DFT results

ZnMnLa6N2 in I4/mmm, (110) biaxial strain, ε_∥ = +2.4%, ε_⊥ = 0 by DFT-HSE06 (remark: doubtful) => energy difference ΔE with respect to the unstrained lattice 9.998 meV per atom, average of the two in-plane principal stresses (tension taken as positive) 2.383 GPa
LiO2Cl in Cmcm, P = 3 GPa by BEEF-vdW (remark: without LO-TO splitting) => highest optical phonon frequency at Γ 808 cm^-1
Sr2Cu in Pnnm by DFT-PBEsol => DOS near E_F (about ±0.2 eV) 0.665 states/eV per atom, VRH shear modulus G 9.63 GPa, Hill-averaged Young's modulus 24.91 GPa, VRH Poisson's ratio 0.293, aggregate compressional wave velocity V_P 3.080 km s⁻¹, polycrystalline transverse sound velocity 1.667 km s⁻¹
Ni2CuAl2 in P3m1 by DFT-HSE06 (remark: without LO-TO splitting) => highest optical phonon frequency at Γ 378 cm^-1